At the rVV10 level, PdTaNbSe6 (#8) shows a density of states within about 0.2 eV of the Fermi energy of 0.166 states/eV per atom.
According to vdW-DF-cx, ordered Si0.5Ge0.125Sn0.375 (#8) (-2% uniaxial deformation along [100]) has a density of states within about 0.2 eV of the Fermi energy of 0.033 states/eV per atom.
According to optB88-vdW, TaWSe2Te2 (#187) (-2% uniaxial deformation along [1-100]) has a density of states within about 0.2 eV of the Fermi energy of 0.534 states/eV per atom, a strain energy Es of 4.037 meV per atom and a uniaxial stress (tension positive) of -2.644 GPa.
At the GGA-PBE level, Sn4SiC3 (#25) (remark: doubtful) shows a density of states within about 0.2 eV of the Fermi energy of 0.355 states/eV per atom.
At the revTPSS level, IrCuAl6 (#187) (pressurized to 10 GPa) shows a density of states within about 0.2 eV of the Fermi energy of 0.303 states/eV per atom.
At the PW91 level, Au3CuSn4 (#10) ((010) plane strained biaxially by -2.4%, remaining dimensions unchanged) shows a density of states within about 0.2 eV of the Fermi energy of 0.317 states/eV per atom.
At the DFT-LDA level, AgScOSe (#25) shows a density of states within about 0.2 eV of the Fermi energy of 0.221 states/eV per atom and an average Fermi velocity of 6.886 10⁵ m/s.
According to PW91, ZrMoS4 (#187) (+0.8% uniaxial deformation along [0001]) (remark: doubtful) has a density of states within about 0.2 eV of the Fermi energy of 0.159 states/eV per atom.
According to AM05, WHfS3Te (P3m1) (at 2 GPa) has a density of states within about 0.2 eV of the Fermi energy of 0.384 states/eV per atom.
At the GGA-PBEsol level, HfTaC (#156) (at the lattice parameters of TiTaC) shows a density of states within about 0.2 eV of the Fermi energy of 0.801 states/eV per atom and an average Fermi velocity of 3.343 10⁵ m/s.
According to PBE+D3, MgCuPBr (#123) has a density of states within about 0.2 eV of the Fermi energy of 0.580 states/eV per atom and an average Fermi velocity of 4.368 10⁵ m/s.
At the PBEsol+D3(BJ) level, Bi2NClI2 (#115) shows a density of states within about 0.2 eV of the Fermi energy of 0.288 states/eV per atom.
At the rev-vdW-DF2 level, HfTa2C2Si (P3m1) (+3% shear strain between [0001] and [1-100]) shows a density of states within about 0.2 eV of the Fermi energy of 0.403 states/eV per atom.
At the GGA-PBE level, HfCrN2 (P-6m2) shows a density of states within about 0.2 eV of the Fermi energy of 0.486 states/eV per atom, an electron spin polarization in an energy window around EF of 29.25 % and a maximum site-projected spin moment of 1.662 μB.
At the WC+SOC level, fcc Pt shows a density of states within about 0.2 eV of the Fermi energy of 1.583 states/eV per atom and an average Fermi velocity of 4.070 10⁵ m/s.
According to GGA-PBE, FeCoMnNi (#47) (at the lattice parameters of FeCoPdNi) has a density of states within about 0.2 eV of the Fermi energy of 1.695 states/eV per atom, an electron spin polarization in an energy window around EF of -1.91 % and a maximum site-projected spin moment of 2.566 μB.
At the GGA-PBEsol level, rutile WO2 shows a density of states within about 0.2 eV of the Fermi energy of 0.274 states/eV per atom.
At the r²SCAN+D3(BJ) level, AgCuF2 (#123) (remark: doubtful) shows a density of states within about 0.2 eV of the Fermi energy of 0.352 states/eV per atom.
At the SCAN level, NbMoSe2S2 (#156) (-1.5% uniaxial deformation along [1-100]) shows a density of states within about 0.2 eV of the Fermi energy of 0.447 states/eV per atom.
According to GGA-PBEsol, Li2Ag4ZnPb (#166) (biaxial ε∥ = -3.6%, (0001) plane) has a density of states within about 0.2 eV of the Fermi energy of 0.291 states/eV per atom.
According to r²SCAN, AuBr (#225) has a density of states within about 0.2 eV of the Fermi energy of 0.277 states/eV per atom and an average Fermi velocity of 4.022 10⁵ m/s.
According to rSCAN, Hf2ZrSi2N5 (#139) has a density of states within about 0.2 eV of the Fermi energy of 0.322 states/eV per atom.
At the GGA-PBEsol level, VWN2 (#25) shows a density of states within about 0.2 eV of the Fermi energy of 0.471 states/eV per atom.
According to GGA-PBE, TaMo2N3 (#164) (pressurized to 6 GPa) has a density of states within about 0.2 eV of the Fermi energy of 0.557 states/eV per atom.
At the r²SCAN+D3(BJ) level, Cu2AuIn (F-43m) (at 12 GPa) shows a density of states within about 0.2 eV of the Fermi energy of 0.237 states/eV per atom and an average Fermi velocity of 13.84 10⁵ m/s.
According to RPBE, Mn2CuZn (#123) (remark: not the ground state) has a density of states within about 0.2 eV of the Fermi energy of 0.896 states/eV per atom, an average Fermi velocity of 2.952 10⁵ m/s, an electron spin polarization in an energy window around EF of -55.74 % and a maximum site-projected spin moment of 3.387 μB.
At the r²SCAN level, WPtTe4 (#187) (pressurized to 4 GPa) shows a density of states within about 0.2 eV of the Fermi energy of 0.332 states/eV per atom.
According to GGA-PBEsol, KCdI3 (#221) (pressurized to 6 GPa) has a density of states within about 0.2 eV of the Fermi energy of 0.186 states/eV per atom.
According to DFT-LDA, HfNbN2 (#123) (at the lattice parameters of HfVN2) has a density of states within about 0.2 eV of the Fermi energy of 0.412 states/eV per atom and an average Fermi velocity of 8.653 10⁵ m/s.
At the r²SCAN level, Zr2VWMn4 (R-3m) shows a density of states within about 0.2 eV of the Fermi energy of 0.525 states/eV per atom.
At the GGA-PBE level, In2Ag3Ge2 (#12) shows a density of states within about 0.2 eV of the Fermi energy of 0.394 states/eV per atom.
At the LAK level, LiBOTe (#25) shows a density of states within about 0.2 eV of the Fermi energy of 0.156 states/eV per atom and an average Fermi velocity of 9.997 10⁵ m/s.